Task: estimate the PBE+D3(BJ) result for Bi_Se in rhombohedral Se1 Ta1 Te1 (R3m) (14.3% Bi-doped).
Answer: cell length a 3.582 angstrom, c-axis lattice parameter 19.54 angstrom, mean dopant-site bond length (CN = 3) 2.920 angstrom and volume change per atom 3.227 %